Computed values

zinc-blende BeS (F-43m) (under uniaxial strain of +2% in the [001] direction) was studied in PBEsol (remark: without LO-TO splitting), where its highest optical phonon frequency at Γ equals 571 cm⁻¹.
Within PBE0, rhombohedral AlZnScO4 (R3m) (uniaxial [0001] strain of -3.6%, laterally clamped) is found to have a calculated energy gap of 6.1 eV.
zinc-blende GaN (F-43m) (-2.4% biaxial strain in the (001) plane, other dimensions held) was studied in r2SCAN, where its strain energy equals 19.45 meV/atom and its average of the two in-plane principal stresses (tension taken as positive) equals -11.56 GPa.
tetragonal GaTi2Hf (P4/mmm) was studied in PET-MAD-S 1.6 (machine-learned potential), where its enthalpy of formation equals -0.3 eV atom⁻¹.
Within optB88-vdW, 3R-Lu2CCl2 (at p = 1.5 GPa) (remark: doubtful: the cell isn't fully relaxed) is found to have an atomic volume of 19 Å^3/atom.
monoclinic YNa2SbO4 (P2/m) was studied in WC, where its effective mass of electrons equals 0.43 m_e.
trigonal SnHfS4 (P-3m1) was studied in PBEsol on HSE06 bands + SOC, where its hole mobility within the (001) plane at 300 K equals 17.37 cm² V⁻¹ s⁻¹ and its average hole mobility in the strained plane at 300 K equals 17.37 cm² V⁻¹ s⁻¹.
Within HLE17, tetragonal GaInB2N4 (I-42m) is found to have a calculated energy gap of 2.3 eV.
TlGaSSe (P63mc) was studied in rVV10 (remark: without LO-TO splitting), where its highest optical phonon frequency at Γ equals 267 cm⁻¹.
cubic InPdRuMg (F-43m) was studied in RPA@r²SCAN, where its enthalpy of formation equals -0.4 eV atom⁻¹.
tetragonal TaScO4 (I-4m2) was studied in SCAN+rVV10, where its calculated energy gap equals 3.2 eV.
Within PBEsol+DMFT, trigonal MnLaSbO6 (P312) (under biaxial strain of -3% in the (10-10) plane) is found to have a maximum PM-phase persistent d-shell moment of 2.957 μB and a maximum instantaneous local moment of a d shell of 3.156 μB.
trigonal TiCu2As2 (P-3m1) was studied in r2SCAN, where its theoretical density equals 6.763 g cm⁻³, its average nearest-neighbor distance equals 2.440 angstrom, its length of lattice vector a equals 3.835 angstrom, its cell parameter along the c axis equals 6.261 angstrom and its mean distance d_avg of the 6 nearest atoms from the Ti site equals 2.648 angstrom.
Within HSE06+D3(BJ), rhombohedral AgCuS2C2O6F6 (R3) is found to have an effective mass of electrons of 1.09 m_e.
rhombohedral BiInK2Br6 (R3) was studied in MVS, where its effective mass of electrons equals 0.61 m_e.
trigonal Sn3Ge2Si3 (P3m1) (at p = 1 GPa) was studied in HSE06, where its calculated energy gap equals 0.0 eV.
defect chalcopyrite Al2ZnSe4 was studied in PBEsol, where its G_Hill equals 25.66 GPa, its aggregate Young's modulus Y (VRH) equals 64.14 GPa, its elastic stiffness constant C11 equals 62.66 GPa, its elastic stiffness constant C12 equals 30.16 GPa, its elastic stiffness constant C13 equals 33.45 GPa and its elastic stiffness constant C33 equals 65.09 GPa.
monoclinic Rb4H2O2BrCl (Pm) was studied in LDA, where its excess enthalpy over a mechanical mixture of P21/m Rb2HOBr and P21/m Rb2HOCl equals 2.384 meV/atom.
Within HSE06, cubic Ti3SiC (Pm-3m) is found to have a polycrystalline Poisson's ratio ν (Hill average) of 0.478, a polycrystalline P-wave velocity of 6.578 km/s, a polycrystalline transverse sound velocity of 1.360 km/s and a θD from the mean sound velocity of 193.5 K.
Within LDA+SOC, trigonal ZrHfSe3Te (P3m1) (under biaxial strain of +2% in the (0001) plane) is found to have a calculated energy gap of 0.0 eV.
Within MACE-MPA-0 (machine-learned potential), rhombohedral RuFeRb2O6 (R3m) is found to have a G_Hill of 21.65 GPa, an aggregate Young's modulus Y (VRH) of 56.12 GPa, a maximum phonon frequency at Γ (simulation cell) of 642.3 cm⁻¹, a polycrystalline Poisson's ratio ν (Hill average) of 0.296, a polycrystalline P-wave velocity of 4.213 km/s and a polycrystalline transverse sound velocity of 2.269 km/s.
Within r2SCAN, L12 Rh3Ta (under uniaxial strain of -2.4% in the [110] direction) is found to have a theoretical density of 14.27 g cm⁻³, an average nearest-neighbor distance of 2.667 angstrom, a d_min(Rh–first shell) of 2.667 angstrom, a d_max from Rh to its first coordination shell of 2.737 angstrom and a mean transverse strain ε_trans of 0.589 %.
monoclinic GaB3Sb2As2 (Cm) was studied in r2SCAN (remark: without LO-TO splitting), where its highest optical phonon frequency at Γ equals 621 cm⁻¹.
tetragonal Al2TiMo (P4/mmm) was studied in MS2, where its density of states within about 0.2 eV of the Fermi energy equals 0.582 states/eV per atom and its mean Fermi speed equals 4.054 10⁵ m/s.